Calculated properties

Calculations on Mg8Zn (space group I4/mmm) with r2SCAN meta-GGA yield a L* of 97, a color coordinate a* of 0.00, a b* of 0.00 and a C* (CIELAB color) of 0.00.
With HSE06 hybrid DFT, we obtain for V4OF11 (space group P1) a highest V on-site moment magnitude within atom-centered spheres of 1.54 μ_B and a highest O on-site moment magnitude within atom-centered spheres of 0.17 μ_B.
Calculations on DyCuAs2 (space group P4/nmm) with r2SCAN meta-GGA yield a 450 nm reflectance of 40 %, a 550 nm reflectance of 43 %, a 633 nm reflectance of 48 % and a 650 nm reflectance of 49 %.
With r2SCAN meta-GGA, we obtain for Ti3MoN4 (space group Pm-3m) (remark: metallic, and in good metals electrons carry most of the heat) a bulk/shear modulus ratio of 1.88, a longitudinal sound velocity of 9.14 km/s, a transverse speed of sound of 5.10 km/s, an average elastic wave velocity vm of 5.68 km/s, a Debye temperature θD of 794 K and a minimum lattice thermal conductivity of 2.4 W/m-K.